non-crystalline In–Ga–Zn oxide with [In]:[Ga]:[Zn] = 2:1:3, O atom (neighbours Ga at 1.84 Å (which has 4 O), In at 2.13 Å (5 O), In at 2.15 Å (5 O); 2.36 Å from the defect) at an O vacancy (charge 0; the missing O was bonded to 1 In, 1 Ga and 2 Zn; nearest metals Zn at 1.6 Å, Zn at 1.6 Å, In at 2.0 Å, Ga at 2.3 Å and Zn at 3.3 Å); LAK ΔSCF on r²SCAN geometries (remark: not checked against measurements; a learned potential made the glass); XPS chemical shift ΔEb of the O 1s level relative to its mean in the defect-free film 0.17 eV
amorphous indium gallium oxide with an atomic In:Ga ratio of 2:1, O atom (neighbours Ga at 1.99 Å (which has 5 O), In at 2.15 Å (5 O), In at 2.22 Å (6 O), In at 2.23 Å (5 O); 2.49 Å from the defect) at an O vacancy holding one H (charge +1; as H on metal; the missing O was bonded to 4 In; nearest metals In at 2.0 Å, In at 2.2 Å, In at 2.3 Å, In at 2.6 Å and In at 3.6 Å); LAK ΔSCF on r²SCAN geometries (remark: not checked against measurements; a learned potential made the glass; without the cell's charged background, about 0.2 eV higher per unit of positive charge); XPS chemical shift ΔEb of the O 1s level relative to its mean in the defect-free film 0.28 eV
amorphous In-Ga-Zn oxide (In:Ga:Zn = 1:3:6), O atom (of a hydroxyl; neighbours Zn at 1.96 Å (which has 4 O), In at 2.03 Å (4 O); H at 0.993 Å; 0.99 Å from the defect) at interstitial H (charge +1; as a hydroxyl; nearest metals Zn at 2.5 Å, Ga at 2.7 Å, In at 2.8 Å, Zn at 3.0 Å and Zn at 3.1 Å); LAK ΔSCF on r²SCAN geometries (remark: a learned potential made the glass; without the cell's charged background, about 0.2 eV higher per unit of positive charge); XPS chemical shift ΔEb of the O 1s level relative to its mean in the defect-free film 1.01 eV
HfO2 on indium-terminated (001) InP, O atom (bonded to 1 H at 0.97 Å, 2 In at 2.30 to 2.32 Å and 1 Hf at 2.50 Å; bonded to the added H; 0.3 Å into the amorphous HfO2 from the interface) at interstitial H (charge +1; at the interface) in a stack; HSE06 ΔSCF (remark: atoms' shifts narrowly missed their lab check; one small model of the interface); ΔBE(O 1s) vs. the interior mean of defect-free amorphous HfO2 1.66 eV
a-Si3N4 whose surface holds 4.3 F and 4.3 NH per nm², O atom (bonded to 2 Si of the surface) of adsorbed atomic O, surface coverage 0.86 nm⁻²; HSE06 ΔSCF on r²SCAN+rVV10 geometries (remark: not checked against measurements; one small patch, and a learned potential made the glass; the surface is metastable, as it has a lower form; a bond of the surface opens); XPS chemical shift of O 1s vs. O bonded to 2 H in H2O(g) -2.65 eV
zircon-type HfSiO4, V_{O}–Si_{Hf}, charge -2, atom: O with 2 Si at 1.63 to 1.89 Å and 1 Hf at 2.23 Å, 1.9 Å from the defect; r²SCAN ΔSCF (remark: such values missed their lab check); O 1s core-level shift relative to the perfect crystal -0.49 eV; initial-state term of ΔEB(O 1s) (defective minus perfect crystal) -0.38 eV; screening contribution to the O 1s binding-energy shift with respect to the pristine crystal -0.11 eV
metal-insulator-metal stack of monoclinic (010) HfO2 with (001) TiN electrodes, O atom (bonded to 1 Si at 1.61 Å and 1 Hf at 2.00 Å with an angle of 141°; bonded to the added Si; 4.1 Å into the monoclinic HfO2(010) from the electrode's outer plane) at Si on Hf's site (3.1 Å into the monoclinic HfO2(010) from the electrode's outer plane) in a stack; PBEsol ΔSCF on r²SCAN geometries (remark: atoms' shifts narrowly missed their lab check; one small model of the interface; the stack has a lower, rebuilt form; includes a wider rearrangement of the stack); defect-induced shift in the O 1s binding energy of the same atom 1.26 eV; initial-state part of the defect-induced O 1s BE shift (same atom, with vs. without the defect) 0.65 eV; O 1s ΔBE, final-state part (with defect minus without, same atom) 0.61 eV
non-crystalline In–Ga–Zn oxide with [In]:[Ga]:[Zn] = 3:1:1, hydroxyl's O at interstitial H (charge +1); r²SCAN ΔSCF (remark: a learned potential made the glass; without the cell's charged background, about 0.2 eV higher per unit of positive charge; some sites aren't minima in HSE06; some sites include a lasting rearrangement of the glass); mean O 1s core-level binding-energy shift over 32 sites (relative to the O mean in the defect-free film) 1.52 eV; O 1s core-level shift (CLS) from the mean O 1s BE of the defect-free film, minimum across 32 sites 0.62 eV; O 1s BE shift vs. the defect-free film's O mean (highest of 32 sites) 2.04 eV; chemical shift of the O 1s binding energy with respect to its average in the defect-free film, averaged over the 5 O atoms bound to 2 In and 1 Zn 1.54 eV; O 1s core-level shift (CLS) averaged over the 13 sites with 3 In as bonded neighbours and referenced to the mean O binding energy in the defect-free film 1.61 eV
monoclinic ZrO2(010) between TiN(001) electrodes with 5.5 more O per nm², O atom (bonded to 1 B at 1.35 Å, 1 Zr at 1.97 Å and 1 Ti at 2.13 Å; bonded to the added B; 1.7 Å into the monoclinic ZrO2(010) from the electrode's outer plane) at interstitial B (1.2 Å outside the electrode's outer plane) in a stack; r²SCAN ΔSCF (remark: atoms' shifts narrowly missed their lab check; one small model of the interface; includes a wider rearrangement of the stack; the shift's zero is unsure by a few tenths of an eV); O 1s core-level binding-energy shift ΔEB from the mean peak position 3 to 5.5 Å from the metal in monoclinic ZrO2(010) with the defect absent 1.16 eV
bare monoclinic-phase HfO2 (-111) substrate, O atom (in C3H5O2; bonded to C, and to Hf of the surface; one of 2 alike) of reacted EtCOOH (split into C3H5O2 (on Hf) and H (on O)), surface coverage 0.76 nm⁻²; r²SCAN ΔSCF on r²SCAN+rVV10 geometries (remark: not checked against measurements; other products may be lower); core-level O 1s binding-energy shift relative to O bonded to C in gaseous EtCOOH -0.89 eV; initial-state part of the O 1s shift (relative to O bonded to C in gaseous EtCOOH) 0.89 eV; final-state (screening) part of the O 1s shift (relative to O bonded to C in gaseous EtCOOH) -1.78 eV
HfO2/SiO2 on Si0.75Ge0.25(001) strained to Si, added O atom (bonded to 2 Si at 1.59 to 1.73 Å with an angle of 134°; 1.1 Å into the amorphous SiO2 from the Si0.75Ge0.25/SiO2 interface at the channel's upper face) at a Si dangling bond (backed by one Ge, one O and one Si) with added O (charge -1; 0.3 Å into the amorphous SiO2 from the Si0.75Ge0.25/SiO2 interface at the channel's upper face) in a stack; r²SCAN ΔSCF on HSE06 geometries (remark: atoms' shifts narrowly missed their lab check; one small model of the interface; the alloy is an ordered stand-in); ΔBE of O 1s (reference: mean line inside the a-SiO2 on top of the channel, defect absent) -1.99 eV
amorphous Si2N2O surface bearing 1.7 NH2, 3.4 OH and 3.4 NH nm⁻², O atom (bonded to N and Si of the surface) of adsorbed atomic O, surface coverage 0.85 nm⁻²; r²SCAN ΔSCF on r²SCAN+rVV10 geometries (remark: not checked against measurements; one small patch, and a learned potential made the glass; the surface is metastable, as it has a lower form; a bond of the surface opens); XPS chemical shift of O 1s vs. O bonded to 2 H in H2O(g) -2.81 eV; O 1s CLS in the initial-state approximation, relative to O bonded to 2 H in an isolated H2O molecule 0.60 eV; electronic relaxation part of the oxygen 1s XPS shift, referenced to O attached to 2 H in H2O vapour -3.41 eV